Calculated properties

According to r2SCAN meta-GGA, hexagonal AlC₃Cr₂Zr₂ [#194] (remark: doubtful: it includes the strain energy of another functional's geometry) has a formation enthalpy of -0.5 eV/atom. At the MACE-MPA-0 (machine-learned potential) level, trigonal C₃CrTa₃W₂ [#156] shows a mean atomic volume of 13 Å³ per atom. At the DFT (PBEsol) level, rhombohedral AuBaGaPd [#160] (same cell size and shape as BaPdCuGa) shows a Debye temperature from elastic constants of 194.4 K. According to PET-MAD-S 1.6 (machine-learned potential), Mg3BN3 [P4/mmm] (+1.5% biaxial strain in the (100) plane) has a lowest ω_opt(Γ) (< 0 if imaginary) of 147.6 cm^-1. At the PET-OMat-S (machine-learned potential) level, Ca2CuFeO3Se [P4/nmm] (remark: without LO-TO splitting) shows a highest phonon wavenumber at q = 0 (without LO–TO splitting) of 648 cm^-1. According to DFT (PBEsol), MgGeN2 [Cm] (remark: doubtful) has a harmonic average of the effective mass of holes over crystal directions of 1.335 m_0. According to DFT (PBEsol), tetragonal AsNb₉O₂₅ [#85] (-1.5% uniaxial strain parallel to [110]) has a harmonic average of the effective mass of holes over crystal directions of 4.091 m_0, an energy difference ΔE with respect to the unstrained lattice of 2.026 meV per atom and a uniaxial stress σ (positive in tension) of -3.157 GPa. According to v2-sregTM, orthorhombic CrOsRu₄Ta₆ [#71] (pressure: 6 GPa) has a N(E) within ~0.4 eV of EF of 0.850 states/eV per atom. At the rev-vdW-DF2 level, trigonal MoNb₂Se₄Te₂ [#156] (-0.5% uniaxial strain parallel to [11̄00]) shows a mean atomic volume of 24 Å³ per atom. At the HSE06 hybrid DFT level, CaGa2Se2Te2 [Cccm] (+3.6% biaxial strain in the (001) plane) shows a calculated band gap of 1.8 eV. According to r2SCAN meta-GGA, Pt7Li3 [C2/m] has a N(E) within ~0.2 eV of EF of 0.561 states/eV per atom. According to HISS, rhombohedral COS [#160] (pressure: 2 GPa) has a calculated minimum direct band gap of 6.571 eV.